Calculated properties

Mo((CH3)3CN)2(N(CH3)2)2* dissociating to Mo((CH3)3CN)2(CH3NCH2)(N(CH3)2)* + H* on Mo(110) with θ(Si) = 14.3 nm⁻², 1.75 nm² cell by r2SCAN+rVV10//rev-vdW-DF2 (remark: the same calculation in rev-vdW-DF2 missed its lab check on clean surfaces' barriers; the clean surface's cell may differ in width) => transition-state destabilisation relative to the clean surface, both energies referenced to the gas (positive = less stable) 4.12 eV
elementary step SiH3CH3* → CH3* + SiH3* on Ru/Si-terminated RuSi(110) in the CsCl structure, precovered with 14.4 Si nm⁻², 0.97 nm² cell by optB88-vdW//rev-vdW-DF2 (remark: the same calculation in rev-vdW-DF2 missed its lab check on clean surfaces' barriers; it binds differently on the clean surface) => transition-state destabilisation relative to the clean surface, both energies referenced to the gas (positive = less stable) 1.82 eV
reaction Sc(MeCp)3* → Sc(cyclo[C(CH2)CHCHCHCH])(MeCp)2* + H* on Al/Sc-terminated Al3Sc(111) precovered with 6.9 H per nm², 2.03 nm² cell by optB88-vdW//rev-vdW-DF2 (remark: the same calculation in rev-vdW-DF2 missed its lab check on clean surfaces' barriers; the barrier may be too high, as the path starts above the reactants' lowest state; the search may have missed a lower arrangement of the layer) => transition-state destabilisation relative to the clean surface, both energies referenced to the gas (positive = less stable) 0.52 eV
reaction Ni(tmeda)Cl2* → Ni(tmeda)Cl* + Cl* on Al/Ni-terminated NiAl(110) precovered with 7.3 CH3 per nm², 1.64 nm² cell, tmeda: tetramethylethylenediamine by RPBE//rev-vdW-DF2 (remark: only an estimate, as no saddle converged; may be bound too weakly, as this method favours another spin; it binds differently on the clean surface) => transition-state destabilisation relative to the clean surface, both energies referenced to the gas (positive = less stable) 0.87 eV
the reaction Ni(CH2CHCH2)2* → Ni(CH2CHCH2)(CH2CCH2)* + H* on Si-terminated NiSi2(111) precovered with 7.8 Cl per nm², 1.15 nm² cell by r2SCAN+rVV10//rev-vdW-DF2 (remark: the same calculation in rev-vdW-DF2 missed its lab check on clean surfaces' barriers; the surface itself rearranges; the layer rearranges into a higher form than its reference, and a lower one may exist; it binds differently on the clean surface) => transition-state destabilisation relative to the clean surface, both energies referenced to the gas (positive = less stable) 3.59 eV
SiH3CH3(ads) → SiH2CH3(ads) + H(ads) on acac-precovered (2.6 nm⁻²) Co/Si-terminated CoSi(100), 1.56 nm² cell, acac: acetylacetonate by RPBE//rev-vdW-DF2 (remark: it binds differently on the clean surface; the clean surface's cell may differ in width; the top lies below the separated reactants or products) => transition-state destabilisation relative to the clean surface, both energies referenced to the gas (positive = less stable) 0.67 eV
surface step Rh(acac)(CO)2* → Rh(acac)(CO)* + CO* on Si-precovered Rh(211) (4.5 Si/nm²), 1.78 nm² cell, acac: acetylacetonate by rev-vdW-DF2 (remark: this method missed its lab check on clean surfaces' barriers; it binds differently on the clean surface) => transition-state destabilisation relative to the clean surface, both energies referenced to the gas (positive = less stable) 1.19 eV
elementary step MoO2Cl2* → MoOCl2* + O* on the Si termination of Mo3Si(110) at 5.9 nm⁻² I precoverage, 1.35 nm² cell by rev-vdW-DF2 (remark: this method missed its lab check on clean surfaces' barriers; the barrier may be far too high, as the path may not begin at the reactant's lowest pose; the saddle has no imaginary mode on a rigid slab; the layer rearranges into a higher form than its reference, and a lower one may exist; it binds differently on the clean surface) => transition-state destabilisation relative to the clean surface, both energies referenced to the gas (positive = less stable) 2.22 eV